First-principles data

We ran PET-OMat-S (machine-learned potential) on NbW<sub>2</sub>Se<sub>2</sub>Te<sub>4</sub> [P3m1] (remark: doubtful: it includes the strain energy of another functional's geometry) and found that its formation energy per atom is -0.33 eV atom⁻¹.